Simulation summary

At the DD-RSH-CAM level, the point defect Nb_Sc in ScAl7N8 (Cm) (chemically ordered alloy) shows a nearest-neighbour Nb–N distance, charge state +2 of 1.92 Å, a Nb off-site displacement, q = +2 of 0.01 Å, a nearest-neighbour Nb–N distance, charge state +1 of 1.95 Å, a Nb off-site displacement, q = +1 of 0.09 Å, a nearest-neighbour Nb–N distance, charge state 0 of 2.03 Å and a Nb off-site displacement, q = 0 of 0.20 Å.